Q: What does r²SCAN give for Gd5Y3O12 in I212121 (remark: the magnetic order is undecided)?
A: The total magnetic moment per atom is 0.35 Bohr magnetons per atom.

Q: What does r²SCAN give for the hexagonal GaNi2 (11-23) surface in #194 (non-spin-polarized)?
A: The γ_surf is 2.02 J m⁻².

Q: What does r²SCAN give for the monoclinic Ti5Sb (010) surface in #12?
A: The work function φ is 4.00 eV.

Q: What does rev-vdW-DF2 give for orthorhombic NbTe5 in #63?
A: The theoretical energy band gap is 0.00 eV.

Q: What does r²SCAN give for monoclinic PtAgO2 in #10?
A: The average volume per atom is 13.6 Å³ per atom.

Q: What does r²SCAN give for the hexagonal Al2MnSi (11-20) surface in #194?
A: The γ_surf is 1.35 J m⁻².

Task: estimate the r²SCAN result for orthorhombic AlY3O6 in #36.
Answer: total magnetic moment per atom 0.00 Bohr magnetons per atom

Task: estimate the derived from r²SCAN and from AFQMC on cohesion (with the RPA's size correction) result for monoclinic SrSiN2 in #14.
Answer: volumetric cohesive energy E_coh/V from auxiliary-field QMC 0.392 eV/Å³